PBE0-D3(BJ) on r²SCAN+rVV10 geometries gives the reaction Al-O + H2 → Al-H + H-O of one molecule with one Al-O bond in amorphous-phase Al2O3 (at one 1.72 Å bond picked for a low transition state, with the attacked Al bonded to 4 O, and the leaving O to 3 Al at angles of 127° and 148° to the bond) (remark: not checked against measurements; a learned potential made the glass; other bonds change too; the search is unsure in glasses with a metal; includes a lasting rearrangement of the glass) an E(pre-reaction complex) − E(empty glass) − E(free molecule) of 0.23 eV. r²SCAN+rVV10 on r²SCAN geometries gives one impact of a neutral 36 eV Ar atom on (0001) graphite surface (incident along the normal, aimed at a point 0.1 Å from the middle of the widest gap between the top atoms, on a line that passes 1.32 Å from C at the top and 1.36 Å from C at the top, slab at 0 K, at the moment of the greatest force on the projectile) (remark: not checked against measurements; one trajectory, not a mean) a potential energy U, with U = 0 for the slab at rest and the projectile infinitely far away of 19.85 eV. ωB97M-V/SMD//B3LYP-D4 gives the aqueous oxidation of the Si-H bond of Si(BH3⁻)(SiH3)(OH)-H (a cluster model of silicon with boron) by HO2⁻ (3 further explicit waters, etchant at 1 mol/L, multistep oxidation) (remark: this method missed its lab check; continuum solvation is poor at so high a charge) an electronic energy ΔE of the prereaction complex referenced to the free reactants of -44.1 kJ/mol, a ΔE_elec of TS1 (Si-O formation) vs. separated reactants of -12.3 kJ/mol, an electronic energy of the intermediate adduct with respect to the isolated reactants of -14.3 kJ/mol, an electronic energy of the second transition state relative to the separated reactants (H-O forms, Si-H breaks, O-O breaks and H transfer) of 34.7 kJ/mol and an electronic energy ΔE of the product complex referenced to the free reactants of -475.0 kJ/mol. r²SCAN with HSE06 band edges gives a Re_Ga center in ZnInGaO4 [R3m] (remark: an unsure finite-size correction; such peaks were too low in GaN) a peak photon energy emitted if electron capture by the +3 charge state is radiative of 1.09 eV. r²SCAN-D4//ωB97X-D3(BJ) gives ion-pair production in the gas phase (e + ZrF4(AsH3) → AsH3⁺ + ZrF4⁻ + e) (remark: not checked against measurements) a reaction threshold energy from thermochemistry at 0 K of 9.41 eV. r²SCAN-D4/SMD//B3LYP-D4 gives the breaking of the Ge-O bond in a cluster model of GeO2, Ge(OH)3-OGe(OH)3, on reaction with HF2⁻ in the aqueous phase (3 further explicit waters, etchant at 1 mol/L, associative path) (remark: this method missed its lab check; the change with temperature is unreliable) a common logarithm of the transition-state theory (TST) rate per bond per second in 1 molar etchant at 80 °C of 9.9. optB86b-vdW on r²SCAN geometries predicts that vacancy-assisted Ta migration in Ti2N [P42/mnm] (on Ti's site, paired with a vacancy of Ti) (remark: not checked against measurements) has an impurity–vacancy binding energy (positive if attractive) of 0.21 eV. r²SCAN+rVV10 predicts that a free-standing (110) film of 3 cation layers cut from zinc blende (F-43m) AlN (indexed on a 4.4 × 4.4 × 4.4 Å cell, bare) (remark: not checked against measurements) has a ⟨M–N⟩ bond length of 3-coordinated surface N atoms of 1.82 Å and an average Bader charge of surface N_3c of -2.34 e.